Simulation summary

Crystal & System & Method & Remark & Adsorption energy E$_{ads}$ (negative = exothermic) [eV] \\
\hline
ZrCl$_4$ adsorbed on hydroxylated m-HfO$_2$($\bar{1}$11), 2.3 terminal + 2.3 bridging OH nm⁻² & molecular adsorbate, areal density 0.76 nm⁻² & HSE06-D3//r²SCAN+rVV10 & not checked against measurements; at best metastable, as a reacted form is lower in r2SCAN+rVV10; a bond of the surface opens & -3.27 \\